First-principles data

LDA gives WSiGe (Cmme) (2/2 superlattice) a cell volume per atom of 13.9 Å³/atom.
HSEsol gives a nanosheet of GeSb$_2$Se$_4$ a calculated lowest direct bandgap of 0.577 eV.
PBEsol gives HfZrTiSnO$_8$ (P2) (1/1 superlattice) an E$_{form}$ of -2.98 eV/atom.
PW91 gives Zr$_2$Sn$_2$S$_4$SeTe$_3$ (Pm) (2/2 superlattice) a density of electronic states g(E) within roughly 0.4 eV on either side of the Fermi level of 0.264 states/eV per atom.